DFT results

With PBEsol, we obtain for the band of the bend of SiH bonded to Ge and two Si (2 modes per cell) at the reacting site after the step GeH4(g) → GeH3* + H* (at the two atoms of one dimer (bare Si and bare Si)) on clean Si0.75Ge0.25(001)-2×1 (cell area 2.4 nm²) (remark: not checked against measurements; the product may have lower forms; rough, from few k-points) an IR band intensity per simulation cell (sum over both field directions parallel to the surface) of 540 km/mol.

Calculations on the band of the rock of CH3 bonded to N (mixed with the antisymmetric deformation of CH3 bonded to N; the highest in wavenumber of 3 such; 2 modes per cell) at the reacting site before the step O-Hf(C5H5)(NMe2)2* → O-HfH(C5H5)(NMe2)* + MeN=CH2 (earlier: HfCp(NMe2)3 binds at O-H and loses NMe2 as HNMe2) on hydroxylated (101) face of α-cristobalite SiO2 with 4.9 OH nm⁻² present as single silanols (cell area 1.6 nm²) with rev-vdW-DF2 (remark: not checked against measurements) yield an IR intensity per cell with the field normal to the surface of 3.0 km/mol.

With PBEsol, we obtain for the band of the umbrella of CH3 bonded to Si (3 modes per cell) at the reacting site after the step Si-H* + SiMe3(NMe2) → Si-SiMe3* + HNMe2 on (2×1)-reconstructed Si0.5Ge0.5(100) surface with each dimer atom capped by a single H (cell area 1.2 nm²) (remark: not checked against measurements; one random arrangement of the alloy; the product may have lower forms; rough, from few k-points) an IR band intensity per simulation cell (sum over both field directions parallel to the surface) of 52 km/mol.

Calculations on the band of the symmetric B-Cl stretch of Cl bonded to B (mixed with the motion of the slab's own bonds; Si-B stretch of B bonded to two Cl and Si; one mode per cell) at the reacting site after the step BCl3(g) → BCl2* + Cl* (at the two atoms of one dimer (bare Si and bare Si)) on otherwise H-covered Si(001)-2×1 (2.4 nm² cell) with r2SCAN+rVV10 (remark: not checked against measurements; this method's intensities are noisy on Si and Ge, and weak ones by twofold or more; the product may have lower forms) yield an IR intensity per cell with the field normal to the surface of 1.4 km/mol.

With PBEsol, we obtain for the band of the bend of OH bonded to three Al (the lower in wavenumber of 2 such; 7 modes per cell) on chlorinated α-Al2O3(0001), with 5.1 terminal Cl and 5.1 bridging OH per nm² (cell area 1.4 nm²) (remark: not checked against measurements; less sure, as it couples to atoms that were held; rough, from few k-points) an IR band intensity per simulation cell (sum over both field directions parallel to the surface) of 1300 km/mol.

Calculations on the band of the rock of NH2 bonded to Mo (one mode per cell) at the reacting site after the step N-MoCl4* + NH3 → N-MoCl3(NH2)* + HCl (earlier: MoCl5 binds at N-H and loses Cl as HCl; one surface proton had also moved) on β-Si3N4(0001) (NH2: 6.0 nm⁻², NH: 6.0 nm⁻²) (cell area 1.5 nm²) with r2SCAN+rVV10 (remark: not checked against measurements; the product may have lower forms) yield an IR intensity per cell with the field normal to the surface of 0.0 km/mol.

Calculations on the band of the in-plane vibration of H bonded to three Cu (the lower in wavenumber of 2 such; one mode per cell) at the reacting site after the step aniline → NHPh* + H* (aniline dissociates at a bond to H) on Cu(111) with no preadsorbed species (cell area 0.9 nm²) with rev-vdW-DF2 (remark: not checked against measurements; the product may have lower forms) yield an IR intensity per cell with the field normal to the surface of 0.1 km/mol.

With rev-vdW-DF2, we obtain for the band of the rock of GeH3 bonded to Si (mixed with the motion of the slab's own bonds; 2 modes per cell) at the reacting site after the step GeH4(g) → GeH3* + H* (at the two atoms of one dimer (bare Si and bare Si)) on clean Si0.25Ge0.75(001)-2×1 (cell area 2.5 nm²) (remark: not checked against measurements; the product may have lower forms) an IR intensity per cell with the field normal to the surface of 1.1 km/mol.

Calculations on the band of the rock of CH3 bonded to Si (mixed with the antisymmetric Si-C stretch of CH3 bonded to Si; the 3rd highest in wavenumber of 3 such; 3 modes per cell) at the reacting site after the step O-H* + SiMe3(NMe2) → O-SiMe3* + HNMe2 on 2×1-reconstructed (100) face of germanium with each row consisting of identically oriented OH–Ge–Ge–H dimers (cell area 1.3 nm²) with r2SCAN+rVV10 (remark: not checked against measurements; this method's intensities are noisy on Si and Ge, and weak ones by twofold or more; the product may have lower forms) yield an IR intensity per cell with the field normal to the surface of 0.4 km/mol.

With PBEsol, we obtain for the band of the O-H stretch of hydrogen-bonded OH bonded to Hf (one mode per cell) on a-HfO2 (6.7 OH/nm²) (cell area 1.2 nm²) (remark: not checked against measurements; one small patch, and a learned potential made the glass; rough, from few k-points) an IR band intensity per simulation cell (sum over both field directions parallel to the surface) of 440 km/mol.

With r2SCAN+rVV10, we obtain for the band of the symmetric N-H stretch of weakly hydrogen-bonded NH2 bonded to Al (6 modes per cell) at the reacting site before the step N-H* + MoO2Cl2 → N-MoO2Cl* + HCl on (NH2 + H)/AlN(10-10) at full coverage (one NH2 atop each surface Al, one H atop each surface N) (cell area 0.9 nm²) (remark: not checked against measurements) an IR intensity per cell with the field normal to the surface of 1.3 km/mol.